Simulation summary

formula  space group  system  functional  energy relative to the unstrained structure [meV per atom]  direction-averaged in-plane stress σip (positive for tension) [GPa]
CaZrO3  P3m1  +2% biaxial strain in the (0001) plane, other dimensions held  DFT-PBE  11.94  7.048